DFT results

Crystal & Symmetry & System & Theory & Result \\
\hline
CaFe2O4-type strontium yttrium oxide & - & temperature: 300, mass of: O, mass: 32.1 & Boltzmann equation in r2SCAN, with O's mass set to 32.1 & share of the lattice thermal conductivity that is tunnelling between modes at 300 K by the Boltzmann equation in r2SCAN, with one element's mass changed 14.00 %; share of the heat-carrying phonons' scattering that is by four-phonon collisions at 300 K by the Boltzmann equation in r2SCAN, with one element's mass changed 13.0 %; free path beyond which half of the heat is carried at 300 K by the Boltzmann equation in r2SCAN, with one element's mass changed 13.7 nm; lattice thermal conductivity along a at 300 K by the Boltzmann equation in r2SCAN, with one element's mass changed 2.60 W/(m K); lattice thermal conductivity along b at 300 K by the Boltzmann equation in r2SCAN, with one element's mass changed 5.85 W/(m K); lattice thermal conductivity along c at 300 K by the Boltzmann equation in r2SCAN, with one element's mass changed 2.46 W/(m K) \\
InO (indium monoxide) & I4/mmm & - & DD-r2SCANH with spin-orbit coupling & excess of the least direct gap over the band gap by DD-r2SCANH 0.00 eV \\